Calculated properties

HSE12s run on Sc2AgGa in P4/mmm, neutral Ag-on-Ga antisite, 32-atom cell finished: density of states within about 0.4 eV of the Fermi energy = 0.523 states/eV per atom
r2SCAN50 run on GeO2 in I4/m, V substituting for Ge, 8.33% V finished: theoretical ε(lowest unoccupied) − ε(highest occupied) = 7.364 eV, total magnetic moment per cell = 1 Bohr magnetons, maximum spin magnetic moment on a single atom = 0.873 Bohr magnetons
optB88-vdW run on AgNCO in P2_1/m, No. 11, lithium substituting for silver, 12.5% Li finished: theoretical largest gap near E_F = 2.897 eV, theoretical ε(lowest unoccupied) − ε(highest occupied) = 2.897 eV
r²SCAN run on Mg2Rh5B4 in Fmmm finished: formation energy per atom = -0.46 eV/atom
r2SCAN+SOC run on Cd2Hg2ZnS5 in Cm, No. 8, (0 1 0) slab, 4.1 Å film (remark: doubtful: it includes the strain energy of another functional's geometry) finished: specific surface energy = 0.30 J m⁻²
evGW@r2SCAN run on double perovskite strontium aluminum tantalate finished: theoretical largest gap near E_F = 6.134 eV, theoretical ε(lowest unoccupied) − ε(highest occupied) = 6.134 eV
PET-OMat-S (machine-learned potential) run on La6NiSn2 in Fm-3m, No. 225 finished: cell volume per atom = 31.4 Å³ per atom
LDA run on MgCdSSe in P4/mmm, No. 123, (1 1 0) slab, 16.3 Å film finished: density of states within about 0.2 eV of the Fermi energy = 0.118 states/eV per atom
r²SCAN run on Nb2WMo3 in Cmmm, No. 65, (0 1 0) slab, 13.5 Å film finished: specific surface energy = 2.96 J m⁻²
PET-OMAD-S (machine-learned potential) run on La4Al3Ga in C2/m, No. 12 finished: formation energy per atom = -0.46 eV/atom
rev-vdW-DF2 run on SnGeHf2Br12 in C2/m finished: cell volume per atom = 32.0 Å³ per atom
r²SCAN run on SnO2, In substituting for Sn in a sheet, 1 in 12 finished: electron work function = 8.50 eV
HSE06 run on Ti4CoAl3 in Cm, No. 8 (remark: doubtful: it includes the strain energy of another functional's geometry) finished: formation energy per atom = -0.19 eV/atom
BLYP run on La3ZnIn2 in P4/mmm, No. 123, (1 1 0) slab, 8.0 Å film finished: density of states within about 0.2 eV of the Fermi energy = 1.417 states/eV per atom
GGA-PBEsol run on LaYInGa in F-43m, (110) surface, 10.5 Å film finished: electron work function = 3.21 eV
r²SCAN run on La3B2N4 in Immm, No. 71 finished: formation energy per atom = -1.52 eV/atom
LDA run on Sc5Pd4Zn in P4/mmm, neutral Pd vacancy (site 2 of 2), 40-atom cell finished: density of states within about 0.4 eV of the Fermi energy = 0.827 states/eV per atom
r²SCAN run on ZrIr2Si in Cmcm, No. 63, (0 0 1) slab, 3.4 Å film finished: average nearest-neighbor distance ⟨d_NN⟩ = 2.511 Å, distance between the top and bottom atomic planes of the slab = 2.538 Å, shortest interatomic contact = 2.464 Å
PET-OMAD-S (machine-learned potential) run on Rh2Zn in I4/mmm, Mg substituting for Zn, 1 in 9 finished: substitution energy E_sub = -0.05 eV
r2SCAN-L run on CaAlF6 in Fm-3m, No. 225 finished: density of states within about 0.2 eV of the Fermi energy = 1.439 states/eV per atom
r²SCAN run on gadolinium pyrogermanate in C2/m, No. 12, (1 1 0) slab, 5.5 Å film finished: maximum spin magnetic moment on a single atom = 6.750 Bohr magnetons
HSE06 run on CsBr2 in I4/mmm, No. 139 finished: cell parameter a = 5.059 Å, unit-cell parameter c = 22.75 Å, calculated density = 3.339 g/cm³, average nearest-neighbor distance ⟨d_NN⟩ = 3.009 Å, shortest interatomic contact = 2.406 Å
HSE06 run on MgZn4O5 in R3m, No. 160, nitrogen substituting for oxygen (site 4 of 5), 6.67% N finished: theoretical ε(lowest unoccupied) − ε(highest occupied) = 1.509 eV
HISS run on CuAl4 in R-3m, (10-11) surface, 4.9 Å film (remark: doubtful) finished: electron work function = 4.26 eV
HISS run on copper(I) dicyanamide in Cmcm, No. 63 finished: theoretical largest gap near E_F = 3.977 eV, theoretical ε(lowest unoccupied) − ε(highest occupied) = 3.977 eV
optB88-vdW run on HfZrSbAs in P-6m2, No. 187, neutral hafnium monovacancy, 32-atom cell finished: density of states within about 0.4 eV of the Fermi energy = 0.447 states/eV per atom
r²SCAN run on Ba2CaS3 in P-3m1, No. 164, sodium substituting for barium, 1 in 8 finished: substitution energy E_sub = 3.99 eV
vdW-DF2 run on cesium sodium yttrium chloride in Fm-3m, No. 225, sulfur substituting for chlorine, 1 in 24 finished: theoretical largest gap near E_F = 3.773 eV, theoretical ε(lowest unoccupied) − ε(highest occupied) = 0.000 eV
HSE06+D3 run on InGaSe2 in Pmm2, No. 25, 2D sheet, 1 layer finished: CBM depth below vacuum = 3.85 eV
r²SCAN run on KInGe2O6 in C2/c, (001) surface, 8.2 Å film finished: CBM depth below vacuum = 4.60 eV
PET-OMAD-S (machine-learned potential) run on LaZrAs in P4/nmm, No. 129, neutral arsenic monovacancy, 24-atom cell, from the pure elements finished: formation enthalpy = 3.94 eV
GFN1-xTB (tight binding) run on titanium monosulfide in P-6m2, No. 187, copper substituting for titanium, 1 in 18 finished: density of states within about 0.4 eV of the Fermi energy = 2.404 states/eV per atom